orthorhombic Mo2Rh5Co [Amm2] | HSE06 hybrid DFT | N(E) within ~0.4 eV of EF: 0.470 states/eV per atom | electron spin polarization in an energy window around EF: 9.99 % | maximum local spin moment: 2.271 Bohr magnetons